- orthorhombic Ba₂Br₅ (space group Ibam): DFT-PBEsol E_form -2.06 eV atom⁻¹
- orthorhombic Ta₃TeS (space group Cmcm): HSE06+D3(BJ) calculated band-gap energy 0.00 eV